Calculated properties

With r2SCAN+rVV10, we obtain for Mn3Se8V (space group P-3m1) a density of states within about 0.4 eV of the Fermi level of 0.363 states/eV per atom, a spin polarisation near the Fermi level of 76.23 %, a highest zone-centre vibration of the computed cell of 288.0 cm⁻¹, a largest spin moment on one atom of 3.413 μB and an energy of mixing from MnSe2 and VSe2 in the P-3m1 structure of 3.757 meV/atom.
With HSE06, we obtain for La6CuAuGa4 (space group I4/mmm) a density of states within about 0.4 eV of the Fermi level of 0.651 states/eV per atom, a shear modulus (Hill average) of 26.54 GPa, a Young's modulus (Hill average) of 68.65 GPa, a highest zone-centre vibration of the computed cell of 155.6 cm⁻¹, an energy of mixing from La3AuGa2 and La3CuGa2 in the P4/mmm structure of 0.584 meV/atom and a Poisson's ratio (Hill average) of 0.293.
Calculations on Mo3Se2Te6Ti (space group P3m1) with HSE06 yield a density of states within about 0.4 eV of the Fermi level of 0.125 states/eV per atom.
Calculations on BaCuGe3 (space group Fmm2) with MS2 yield a density of states within about 0.4 eV of the Fermi level of 0.255 states/eV per atom.
Calculations on cubic perovskite BaNbO3 with HSE06 yield a density of states within about 0.4 eV of the Fermi level of 0.213 states/eV per atom.
With PBEsol, we obtain for Zr4Nb4SnGe3 (space group Amm2) a density of states within about 0.4 eV of the Fermi level of 0.552 states/eV per atom and a highest zone-centre vibration of the computed cell of 281.8 cm⁻¹.
Calculations on NbMo7C4 (space group P3m1) with PBEsol yield a density of states within about 0.4 eV of the Fermi level of 0.448 states/eV per atom, a shear modulus (Hill average) of 154.6 GPa, a Young's modulus (Hill average) of 392.2 GPa, a highest zone-centre vibration of the computed cell of 683.2 cm⁻¹, an energy of mixing from Mo2C and Nb2C in the P-3m1 structure of -18.84 meV/atom and a Poisson's ratio (Hill average) of 0.269.
With HSE06, we obtain for AuZn (space group Pmma) a density of states within about 0.4 eV of the Fermi level of 0.191 states/eV per atom.
With PBEsol, we obtain for Ge7SiSn2 (space group Imm2) a density of states within about 0.4 eV of the Fermi level of 0.059 states/eV per atom.
With PBEsol, we obtain for Ir6SnPb5 (space group R32) a density of states within about 0.4 eV of the Fermi level of 0.575 states/eV per atom, a shear modulus (Hill average) of 50.56 GPa, a Young's modulus (Hill average) of 136.3 GPa, a highest zone-centre vibration of the computed cell of 180.9 cm⁻¹, an energy of mixing from IrSn and IrPb in the P63/mmc structure of 0.318 meV/atom and a Poisson's ratio (Hill average) of 0.348.
Calculations on AlCaCd2Ga (space group C2) with LDA yield a density of states within about 0.4 eV of the Fermi level of 0.339 states/eV per atom.
With r2SCAN, we obtain for TaPtSi (space group Pnma) a density of states within about 0.4 eV of the Fermi level of 0.484 states/eV per atom, a shear modulus (Hill average) of 81.59 GPa, a Young's modulus (Hill average) of 219.9 GPa, a Poisson's ratio (Hill average) of 0.348, a longitudinal speed of sound in a polycrystal of 4.857 km/s and a transverse speed of sound in a polycrystal of 2.348 km/s.
Calculations on VNb (space group Imma) with r2SCAN yield a density of states within about 0.4 eV of the Fermi level of 1.518 states/eV per atom.
Calculations on Hg7Se5Te2 (space group R-3m) with PBEsol (remark: doubtful) yield a density of states within about 0.4 eV of the Fermi level of 0.414 states/eV per atom.
Calculations on MoS8SnW2 (space group P3m1) with LDA yield a density of states within about 0.4 eV of the Fermi level of 0.086 states/eV per atom.
Calculations on MoO2Sn (space group C2/m) with LDA (remark: doubtful: the run may have ended in a false, metastable or unconverged electronic or spin state) yield a density of states within about 0.4 eV of the Fermi level of 0.800 states/eV per atom and a largest spin moment on one atom of 0.000 μB.
With r2SCAN+SOC, we obtain for CaAg2Se4 (space group I41/a) (remark: doubtful: the average over energy may be far from the value at the Fermi level itself, and can even change the other way) a density of states within about 0.4 eV of the Fermi level of 0.286 states/eV per atom.
With SCAN+rVV10, we obtain for Al2Pt (space group I4/mcm) a density of states within about 0.4 eV of the Fermi level of 0.370 states/eV per atom.
Calculations on Cd3Se2Sn3Te4 (space group C2/m) (in the Pb3Sn3Se2Te4 lattice) with LDA yield a density of states within about 0.4 eV of the Fermi level of 0.207 states/eV per atom.
With HSE06, we obtain for Ca10CuAg (space group I4/mmm) a density of states within about 0.4 eV of the Fermi level of 0.818 states/eV per atom.
Calculations on MoNbP3V (space group R3) with OFR2 yield a density of states within about 0.4 eV of the Fermi level of 0.476 states/eV per atom.
Calculations on Nb10CoRh (space group C2/m) (+3% biaxial strain in the (100) plane, other dimensions held) with HSE06 yield a density of states within about 0.4 eV of the Fermi level of 0.749 states/eV per atom, an energy relative to the unstrained cell of 38.27 meV/atom and a mean in-plane stress, positive in tension of 11.41 GPa.
Calculations on Ag2Au4BaSrZn4 (space group C2/m) (under an applied pressure of 3 GPa) with PBEsol yield a density of states within about 0.4 eV of the Fermi level of 0.349 states/eV per atom.
With optB86b-vdW, we obtain for GePbTe3 (space group P-31m) a density of states within about 0.4 eV of the Fermi level of 0.522 states/eV per atom.
Calculations on AlGaRu3W (space group I4/mmm) with r2SCAN yield a density of states within about 0.4 eV of the Fermi level of 0.505 states/eV per atom and a highest zone-centre vibration of the computed cell of 327.0 cm⁻¹.
With r2SCAN+SOC, we obtain for GeSe2Y3 (space group C2/m) a density of states within about 0.4 eV of the Fermi level of 0.295 states/eV per atom.
Calculations on HgSc8ZnZr2 (space group I4/mmm) with LDA yield a density of states within about 0.4 eV of the Fermi level of 1.305 states/eV per atom.
With SCAN, we obtain for ZrMoS4 (space group Pmmn) (+2.4% uniaxial strain along [100]) a density of states within about 0.4 eV of the Fermi level of 0.555 states/eV per atom.
Calculations on As2CaGe2 (space group C2/m) with optB88-vdW yield a density of states within about 0.4 eV of the Fermi level of 0.090 states/eV per atom.
Calculations on AgBa3Cu2O6 (space group C2/m) with MS-B86bl yield a density of states within about 0.4 eV of the Fermi level of 0.172 states/eV per atom.
With PBEsol, we obtain for In5N2PSb2 (space group Imm2) a density of states within about 0.4 eV of the Fermi level of 0.240 states/eV per atom and a highest zone-centre vibration of the computed cell of 460.4 cm⁻¹.
With r2SCAN, we obtain for Cr3MnSn2 (space group P4mm) a density of states within about 0.4 eV of the Fermi level of 0.910 states/eV per atom.